DFT results

Th3SnC [Cmcm] by r²SCAN -> bulk resistivity at room temperature 64.4 micro-ohm cm
Sc2ZrN3 [Immm] by GGA-PBEsol -> B0 233 GPa
Sr3GeO [Pnma] by HSE -> HSE06 Fermi surface complexity factor for electrons 1.1, HSE06 electron effective mass along the lightest direction 0.15 mₑ, HSE06 electron effective mass along the heaviest direction 0.46 mₑ, smallest HSE06 direct gap between the first and second conduction bands near the band edge 0.01 eV, assured electron complexity factor (HSE06) 1.1, assured electron density-of-states effective mass (HSE06) 0.28 mₑ
potassium perbromate (KBrO4) [I4_1/a] by HSE -> computed Eg (direct) 5.86 eV, ρ 2.96 g/cm3, energy relative to the most stable decomposition products 319 meV/atom